Calculated properties

compound; space group; case; functional; remark; result
near-interfacial V_O in an amorphous ZrO₂/Al₂O₃ bilayer, both layers amorphous; -; 5.2 Å into the amorphous Al2O3 from interface 2, at a site bonded to 3 Al; HISS; "one site in one model; a lower structure may be missing; the same calculation in HSE06 missed its lab check"; effective correlation energy U_eff at charge state +1 -0.45 eV
clean Ge/Si(001)-(2×1) surface with three Ge layers on top; -; reaction Si2H6(g) → Si2H5* + H* (dissociative adsorption) at the two atoms of one dimer (bare Ge and bare Ge), 2.36 nm² cell; HSE06-D3(BJ)//r²SCAN+rVV10; not checked against measurements; "adsorption energy of the reactant before it reacts (negative values mean binding) -0.74 eV; energy change on going from the separated reactants to the product -1.93 eV"
the reaction CHNH2* → NH2* + CH* on W(110); -; -; rev-vdW-DF2; not checked against measurements; reaction energy with each species adsorbed separately -1.54 eV
the aqueous cleavage of the Si-O bond of Si(OH)3-OSiH3 (a cluster model of SiO2) by acid hydrolysis with H3O⁺; -; 3 further explicit waters, etchant at 1 mol/L, associative path; r²SCAN-D4/SMD//B3LYP-D4; "this method missed its lab check; probably too high, as the hydronium must stay beside the bond"; "relative Gibbs energy of the pre-reactive complex (25 °C, separated reactants as zero) 20.3 kJ mol⁻¹; Gibbs free energy of the first transition state (Si-O bond formation and H transfer) relative to the separated reactants at 25 °C 81.3 kJ mol⁻¹; Gibbs energy of the addition intermediate at 25 °C measured from the isolated reactants 80.9 kJ mol⁻¹; ΔG(separated reactants → TS2) for Si–O bond cleavage with transfer of hydrogen at 25 °C 78.6 kJ mol⁻¹; relative free energy of the product complex (PC) at 25 °C, with the sum of the isolated reactants set to zero 41.0 kJ mol⁻¹"
OH-terminated amorphous Al₂O₃ (7.2 OH nm⁻²); -; "C atom (bonded to 3 H and Si; one of 3 alike) of intact adsorbed SiMe3(NMe2), coverage 0.90 per nm²"; r²SCAN ΔSCF on r²SCAN+rVV10 geometries; "its lab check passed, but had no case like this; one small patch, and a learned potential made the glass; the surface is metastable, as it has a lower form"; BE(C 1s) relative to E_vac of the surface prior to adsorption (single-line experimental calibration) 289.70 eV
gas-phase reaction CoCp2 + HF → CoCpF + CpH; -; -; transition-state theory on r²SCAN-D4//PBE0-D3(BJ); "not checked against measurements; the saddle lies below the separated products; a ground state's spin is unsure; the products need a change of spin; the barrier from the reactants' complex may be much higher"; "log10 of the rate per molecule in s⁻¹ at a co-reactant partial pressure of 100 Pa and 200 °C -4.3; log10 of the rate per molecule in s⁻¹ at a co-reactant partial pressure of 100 Pa and 300 °C -3.0; log10 of the rate per molecule in s⁻¹ at a co-reactant partial pressure of 100 Pa and 400 °C -2.0"
orthorhombic TiSi₂ (titanium disilicide); No. 70; C54 structure, axes b < a < c, in compression along [010], other stresses relaxed; RPBE; -; compressive true stress σ_true at 12% compressive strain 43.8 GPa
reaction Ru(Cp)* → Ru(cyclo[CCHCHCHCH])* + H* on Ru(0001); -; -; r²SCAN+rVV10//rev-vdW-DF2; this method puts whole depositions too far uphill; reaction energy with each species adsorbed separately -0.27 eV